Computed values

Q: What does r2SCAN+rVV10 give for C$_{22}$H$_{17}$P [P2$_1$]?
A: The hole mass (at 12° from the normal to the ab plane) is 5.7 m_e, the hole mass (at 12° from a) is 26 m_e and the hole mass (along b) is 27 m_e.

Task: estimate the r2SCAN+rVV10 result for LaSe$_2$F [Pm].
Answer: hole mass (along b) 0.36 m_e, hole mass (at 17° from c) 1.1 m_e and hole mass (at 17° from the normal to the bc plane) 1.7 m_e

Q: What does r2SCAN meta-GGA give for Cs$_2$NpTa$_3$O$_{12}$ [R-3m]?
A: The hole mass (in the ab plane) is 2.1 m_e and the hole mass (along c) is 11 m_e.

Q: What does r2SCAN+U give for Na2FeRhO4 [P2/m]?
A: The hole mass (along a) is 1.4 m_e, the hole mass (along b) is 1.9 m_e and the hole mass (normal to the ab plane) is 46 m_e.